DFT results

With r2SCAN+SOC, we obtain for Y4SiPTeSe [Imma] (C2/m site ordering, fraction of unlike pairs = 100%) (remark: doubtful: it includes the strain energy of another functional's geometry) an E_form of -1.61 eV per atom.
With WC, we obtain for CsGaTe2 [Ama2] (remark: doubtful: it includes the strain energy of another functional's geometry) an E_form of -0.65 eV per atom.
Calculations on Hf2ZrSiC4 [P3m1] (P3m1 site ordering, fraction of unlike pairs = 30%) with SevenNet-0 (machine-learned potential) yield an E_form of -0.24 eV per atom.
Calculations on Ti4HfSiN2 [P-6m2] with r2SCAN+rVV10 yield an E_form of -1.22 eV per atom.
Calculations on LuCdSn2 [P4/nmm] with r2SCAN+rVV10+SOC (remark: doubtful: it includes the strain energy of another functional's geometry) yield an E_form of -0.42 eV per atom.
Calculations on Li2TlNbO4 [I-42m] with r²SCAN yield an E_form of -2.26 eV per atom.
With HSE06, we obtain for CoZn [Pmmn] (remark: doubtful: it relaxed to a cell whose proportions differ from the given one's by over 8%) an E_form of -0.09 eV per atom.
Calculations on VCuGa2 [P4/mmm] with HSE06 (remark: doubtful: it includes the strain energy of another functional's geometry) yield an E_form of -0.24 eV per atom.
Calculations on LaAuSTe [R-3m] with rev-vdW-DF2 yield an E_form of -1.27 eV per atom.
With HSE06, we obtain for TaW5 [C2/m] an E_form of -0.08 eV per atom.
Calculations on TaPtTe4 [P2/m] with PBEsol (remark: doubtful: it includes the strain energy of another functional's geometry) yield an E_form of -0.29 eV per atom.
Calculations on SrGa2AsPO7 [R3] with AM05 (remark: doubtful: it includes the strain energy of another functional's geometry) yield an E_form of -1.85 eV per atom.